Simulation summary

According to harmonic transition-state theory on r²SCAN+rVV10//rev-vdW-DF2, *CH3 → *CH2 + *H on the Al/Ir-terminated IrAl(110) facet (remark: the same calculation in rev-vdW-DF2 missed its lab check on barriers) has a lg(k_fwd/s⁻¹) at 200 °C of 9.1, a lg(k_fwd/s⁻¹) at 300 °C of 9.6, a lg(k_fwd/s⁻¹) at 400 °C of 10.0 and a log₁₀(k_−1/s⁻¹), reverse step, per site with θ = 1 for each reacting adsorbate, T = 300 °C of 7.8. At the r²SCAN level, an unsupported nanowire of diameter 0.43 nm with its axis along [110], made of W (tungsten) (#229) (4 atoms per unit cell) (remark: this method missed its lab check on elements' work functions) shows a WF of 3.74 eV. At the HISS level, H interstitial in amorphous In-Ga-Zn-O (In:Ga:Zn = 1:2:1) (per-site values, averaged) (remark: a learned potential made the glass; not checked against measurements) shows a depth of the (+1/-1) level below the conduction band edge with only the hydride included in charge state -1 of -0.31 eV. At the rev-vdW-DF2 on r²SCAN+rVV10 geometries level, the reaction Si-O + HF → Si-F + H-O of one molecule with one Si-O bond in amorphous MgSiO3 (at one 1.61 Å bond picked as typical, with the attacked Si bonded to 4 O, and the leaving O to 2 Si and 1 Mg at angles of 126° and 130° to the bond) (remark: not checked against measurements; a learned potential made the glass; other bonds change too; the search is unsure in glasses with a metal) shows an energy of the pre-reaction complex relative to the gas-phase molecule and the bare glass of -0.04 eV. At the r²SCAN+rVV10 on rescaled rev-vdW-DF2 geometries level, the O_Si defect 3.1 Å beneath the Ni-terminated (100) surface of δ-Ni2Si (b < a < c setting, O relaxes off-site) (remark: the same calculation in rev-vdW-DF2 missed its lab check on pure metals; the clean slab may be magnetic) shows an O-for-Si substitutional energy with μ(O) = E(H2O, gas) − E(H2, gas) and μ(Si) = E(solid Si) per atom of 3.96 eV. According to ωB97M-V//ωB97X-D3(BJ), the gas-phase dissociation [(NbCl5)2]⁺ → NbCl5⁺ + NbCl5 (remark: not checked against measurements) has a dissociation energy D_0 of 1.04 eV. According to r²SCAN, RuAl (Pm-3m) (in uniaxial strain normal to (100), lateral lattice held) (remark: not checked against measurements; the functionals may not fail in the same way; run without spin, though a magnetic state lies lower at the highest stress; in r2SCAN an instability sets in before the peak) has a theoretical strength in uniaxial strain, taken at the first true-stress peak of 38.1 GPa, an ε_eng at peak tensile stress of 24 % and a ratio of theoretical strength to longitudinal modulus of 0.110. According to optB88-vdW//rev-vdW-DF2, cyclo[C(C(C)(CH3))CHCHC(CH2)CHCH]_ad + O_ad → cyclo[C(C(C)(CH2))CHCHC(CH2)CHCH]_ad + OH_ad on the (0001) surface of Ru (remark: the same calculation in rev-vdW-DF2 missed its lab check; the barrier may be too low, as DFT didn't follow the whole path) has an activation energy E_a (reference: reactants adsorbed separately) of 1.55 eV. At the optB88-vdW//rev-vdW-DF2 level, the reaction ScCp3(g) + 5/2 [AlI3]2(g) + 8 H2(g) → Al3Sc(s) + 2 AlCp(g) + CpH(g) + 15 HI(g) (remark: this method missed its lab check, putting depositions too far uphill) shows a ZPE-uncorrected reaction energy (electronic energies only) of 20.06 eV, a Gibbs free energy change at 200 °C for gaseous reactants and products each at 1 bar of 14.63 eV, a Gibbs free energy change at 300 °C for gaseous reactants and products each at 1 bar of 13.62 eV and a Gibbs free energy change at 400 °C for gaseous reactants and products each at 1 bar of 12.64 eV. According to LAK + Boltzmann transport, Al-terminated CsCl-type NiAl(100) under a thin melt-quenched Al2O3 layer (layer areal density 50 atoms/nm², average of 2 samples, 131 Å² in-plane cell) (remark: the same calculation in r2SCAN missed its lab check on pure metals; a learned potential made the layer) has a non-specularity 1 − p of electron scattering (0 if specular) of 0.665 and a resistivity increase due to surface scattering times film thickness, per surface, for thick films of 7.50 μΩ cm nm. According to PBE0-D4//rev-vdW-DF2, solid Al2(C6H11O)2Cl4 (C6H11O has SMILES [O-]C1CCCCC1) (molecular crystal, sp. gr. P-1, Z(primitive) = 1) (remark: the same calculation in rev-vdW-DF2 missed its lab check on differences between like compounds; melting and decomposition are ignored; this method overstates metal-organics' vapor pressures, on average over tenfold) has a decadic logarithm of the saturation pressure p_sat in Pa at 25 °C of -3.6, a decadic logarithm of the saturation pressure p_sat in Pa at 150 °C of 2.7, a decadic logarithm of the saturation pressure p_sat in Pa at 200 °C of 4.3, a decadic logarithm of the saturation pressure p_sat in Pa at 250 °C of 5.6 and a sublimation temperature T_sub at a vapour pressure of 1 mmHg of 406 K. According to r²SCAN, InP (F-43m) with Cd on 1.56% of the In sites (3.1×10²⁰ cm⁻³) (periodic array of neutral dopants, at the undoped r2SCAN+rVV10 lattice) (remark: not checked against measurements) has a difference in Fermi level depth in the valence band (with SOC minus without, undoped host, rigid bands, equal hole count) of 0.025 eV. At the binary-encounter-Bethe (BEB) theory on Hartree-Fock orbitals with an ωB97M-V threshold level, gaseous Ru(allyl)2 (name: bis(allyl)ruthenium) (remark: not checked against measurements; Hartree-Fock's electronic state may differ from DFT's; a ground state's spin is unsure) shows a Maxwellian-averaged ionization rate coefficient at an electron temperature of 2 eV of 1.4e-15 m³/s, a Maxwellian-averaged ionization rate coefficient at an electron temperature of 3 eV of 7.5e-15 m³/s, a Maxwellian-averaged ionization rate coefficient at an electron temperature of 5 eV of 3.8e-14 m³/s and a Maxwellian-averaged ionization rate coefficient at an electron temperature of 10 eV of 1.7e-13 m³/s. According to r²SCAN-D4//ωB97X-D3(BJ), the gas-phase dissociative electron attachment e⁻ + TiMeCl2 → TiCl2 + CH3⁻ (remark: not checked against measurements) has a 0 K thermochemical threshold energy of 2.64 eV. At the r²SCAN level, F at a vacancy trap on the Pd sublattice of Pd2Si (palladium silicide) (#189) (lowest-energy Pd site, F coordinated by 1 Si, vacancy formation energy included, F referenced to F2 gas and Pd to the pure element) (remark: not checked against measurements) shows an E_sol (no ZPE) of -0.65 eV and a solution energy E_sol including zero-point energy of -0.63 eV. According to transition-state theory on rev-vdW-DF2//r²SCAN+rVV10, the etch step Cl2(g) → Cl (held as an anion, near the surface but with no covalent bond to it) + Cl (on 1 Se) (Cl2 breaking its Cl-Cl bond) on monolayer MoSe2 (surface area of 1.51 nm² per cell) (remark: not checked against measurements) has a common logarithm of the reaction frequency per free site in s⁻¹ at 25 °C, gas supplied at 1 Torr of -8.7, a common logarithm of the reaction frequency per free site in s⁻¹ at 250 °C, gas supplied at 1 Torr of -3.8, a common logarithm of the reaction frequency per free site in s⁻¹ at 600 °C, gas supplied at 1 Torr of -1.0, a log10 of the unimolecular rate constant in s⁻¹ at 25 °C, adsorbed state to transition state of -3.5, a log10 of the unimolecular rate constant in s⁻¹ at 250 °C, adsorbed state to transition state of 3.3 and a log10 of the unimolecular rate constant in s⁻¹ at 600 °C, adsorbed state to transition state of 6.9.